[OFR2] Hf₂SnSb₃ (P4̄m2, No. 115), neutral vacancy on the Sb sublattice (8-fold site), 24-site supercell: electronic DOS in a window of about ±0.4 eV centered on the Fermi energy = 0.436 states/eV per atom
[HSE06 hybrid DFT] Sn₃Si₁₁C₂ (P3m1, No. 156), P atom occupying a Si lattice site (site 10 of 11), with 2.27% phosphorus (remark: doubtful: the cells may differ in a second way, such as a distortion that only some of them made, so their differences needn't come from the stated change): electronic DOS in a window of about ±0.4 eV centered on the Fermi energy = 0.098 states/eV per atom
[DFT (PBEsol)] VRuCoPt (Pmmm, No. 47), neutral antisite Ru on the vanadium sublattice, 32-site supercell: electronic DOS in a window of about ±0.4 eV centered on the Fermi energy = 0.959 states/eV per atom
[r2SCAN meta-GGA] NiAs-type titanium monosulfide, vanadium atom occupying a Ti lattice site, 1/18 substitution: electronic DOS in a window of about ±0.4 eV centered on the Fermi energy = 0.625 states/eV per atom
[r2SCAN+SOC] Ti₂RhPtCu₂Al₂ (P4̄m2, No. 115): electronic DOS in a window of about ±0.4 eV centered on the Fermi energy = 0.520 states/eV per atom
[r2SCAN meta-GGA] Mn₂AuC (P6₃/mmc, No. 194), neutral interstitial N, 32-site supercell: electronic DOS in a window of about ±0.4 eV centered on the Fermi energy = 0.361 states/eV per atom, spin polarization near the Fermi level = -35.52 %, total magnetic moment per cell = 42.42 μB, max. atomic spin moment ms = 2.839 μB
[DFT (PBEsol)] In₆Sn₇ (R3̄m, No. 166): electronic DOS in a window of about ±0.4 eV centered on the Fermi energy = 0.498 states/eV per atom
[r2SCAN+rVV10] V6CrMo4In (Imm2): electronic DOS in a window of about ±0.4 eV centered on the Fermi energy = 0.768 states/eV per atom, energy of mixing ΔE_mix (reference states: V₆Cr₅In and V₆Mo₅In, both in space group Immm) = 6.325 meV per atom
[DFT (PBEsol)] diiron silicide (P3̄m1, No. 164), Cr atom occupying a Si lattice site, 1/12 substitution (remark: doubtful): electronic DOS in a window of about ±0.4 eV centered on the Fermi energy = 0.724 states/eV per atom, spin polarization near the Fermi level = 17.04 %, total magnetic moment per cell = 22.35 μB, max. atomic spin moment ms = 2.532 μB
[r2SCAN-L] Ti₃SiGe₅ (C2, No. 5): electronic DOS in a window of about ±0.4 eV centered on the Fermi energy = 0.450 states/eV per atom
[r2SCAN+rVV10] Y2Ni4ZnAs3 (P-4m2): electronic DOS in a window of about ±0.4 eV centered on the Fermi energy = 0.519 states/eV per atom
[HSE06 hybrid DFT] Ca3Sc3ZnS8 (R-3m), neutral S interstitial, 60-atom cell: electronic DOS in a window of about ±0.4 eV centered on the Fermi energy = 0.224 states/eV per atom